First-principles data

WN (space group P3m1), neutral B interstitial, under +1% of biaxial strain in the (0001) plane, 36-atom cell, W-rich by SCAN (remark: doubtful: it includes the strain energy of another functional's geometry) -> energy of formation 2.8 eV